Simulation summary

r2SCANh, of the electrons alone, at long wavelengths gives CdInGaGeN4 (Pc, no. 7) a Δn of 0.043 and a real part of the refractive index of 2.428.
r2SCAN, of the electrons alone, at long wavelengths predicts that Sc3Cu3Sb4 (I-43d, no. 220) has a Δn of 0.000 and a real part of the refractive index of 5.440.
r2SCAN+U, of the electrons alone, at long wavelengths gives Nb3V5O20 (P1, no. 1) a Δn of 0.236 and a real part of the refractive index of 2.215.
PBE0, of the electrons alone, at long wavelengths gives RbZrF5 (P-1, no. 2) a Δn of 0.012 and a real part of the refractive index of 1.511.
HSE06, of the electrons alone, at long wavelengths gives Sc6WO12 (R-3, no. 148) a Δn of 0.044 and a real part of the refractive index of 2.098.
r2SCAN, of the electrons alone, at long wavelengths gives NaBaMgGaS4 (I-4, no. 82) a Δn of 0.032 and a real part of the refractive index of 2.097.
HSE06, of the electrons alone, at long wavelengths predicts that Li2Nb4O11 (R3c, no. 161) has a Δn of 0.011 and a real part of the refractive index of 2.193.
r2SCAN, of the electrons alone, at long wavelengths gives SrGe(BO3)2 (R-3, no. 148) a Δn of 0.113 and a real part of the refractive index of 1.745.
r2SCAN, of the electrons alone, at long wavelengths gives Sc6Si10O29 (P-1, no. 2) a Δn of 0.070 and a real part of the refractive index of 1.768.
r2SCAN, of the electrons alone, at long wavelengths predicts that Ca3CdO4 (I4/mmm, no. 139) has a Δn of 0.017 and a real part of the refractive index of 1.997.
PBE0, of the electrons alone, at long wavelengths gives rhombohedral Ca3SiO5 a Δn of 0.000 and a real part of the refractive index of 1.701. When it is measured, the size of the birefringence is 0.006 (hatrurite, at 589 nm, approximate value, natural mineral) and the refractive index is 1.716 (hexagonal, at 589 nm, along c).
r2SCAN, of the electrons alone, at long wavelengths predicts that TlBiTe2 (R-3m, no. 166) has a Δn of 0.275 and a real part of the refractive index of 4.823.
PBE0, of the electrons alone, at long wavelengths gives LiScTi2O6 (R-3, no. 148) a Δn of 0.522 and a real part of the refractive index of 1.983.
HSE06, on the structure from r2SCAN+U, of the electrons alone, at long wavelengths predicts that TiVO3 (R3c, no. 161) has a Δn of 0.061 and a real part of the refractive index of 3.075.
HSE06, of the electrons alone, at long wavelengths gives GeSb4SiO7(BO3)2 (P1) a Δn of 0.135 and a real part of the refractive index of 1.542.
r2SCAN, of the electrons alone, at long wavelengths gives YNbO2(SeO3)2 (Cmce) a Δn of 0.250 and a real part of the refractive index of 2.030.
r2SCANh, of the electrons alone, at long wavelengths predicts that LaCdGaTiO6 (Pc) has a Δn of 0.024 and a real part of the refractive index of 2.215.
r2SCANh, of the electrons alone, at long wavelengths gives ordered ZnTe0.75S0.25 (Pmc2_1, no. 26) a Δn of 0.034 and a real part of the refractive index of 2.613.
r2SCAN, of the electrons alone, at long wavelengths gives In2W3O12 (Pbcn, no. 60) a Δn of 0.023 and a real part of the refractive index of 1.673.
r2SCANh, of the electrons alone, at long wavelengths gives Zn2Ti3O8 (C2/m, no. 12) a Δn of 0.361 and a real part of the refractive index of 2.185.
r2SCAN, of the electrons alone, at long wavelengths predicts that NaVO3 (R3c, no. 161) has a Δn of 0.325 and a real part of the refractive index of 2.263. In the lab, NaVO3 (β, metamunirite, Pnma) shows a refractive index of 1.78 (at 589 nm, least principal value).
PBE0, of the electrons alone, at long wavelengths gives Ra2LuTaO6 (Fm-3m, no. 225) a Δn of 0.000 and a real part of the refractive index of 2.036.
r2SCAN, of the electrons alone, at long wavelengths predicts that Y7Ac8ScO24 (P-1, no. 2) has a Δn of 0.036 and a real part of the refractive index of 2.044.
r2SCANh, of the electrons alone, at long wavelengths gives LuO(NO3) (I-4, no. 82) a Δn of 0.022 and a real part of the refractive index of 1.494.